Simulation summary

transition-state theory on ωB97M-V//r2SCAN+rVV10 run on OH-terminated amorphous SiO2 (4.1 OH nm⁻²), reaction [C4H10O3P]* + Mo(cht)(CO)3 → [C4H10O3P]Mo(cht)(CO)2* + CO (Mo(cht)(CO)3 = tricarbonyl(cycloheptatriene)molybdenum) at a full inhibitor layer of butylphosphonic acid (bound by BuPO3H2 + OH* → PC4H10O3* + H2O; 3.4 per nm²), less one molecule per cell,, 1.45 nm² cell, gas at 10 Pa (remark: not checked against measurements; an unconfirmed saddle; one patch of a glass that a learned potential made; the slab has a lower form; with estimated vibrations) finished: Ea(from adsorbed state, 250 °C) in the Arrhenius rate law = 1.25 eV, base-10 logarithm of the unimolecular rate constant from the adsorbed state in s⁻¹ at 250 °C = 1.2, log10 of the reverse rate constant in s⁻¹ at 250 °C = 7.2, log10 γ (γ = reaction probability per collision) at 250 °C = -10.3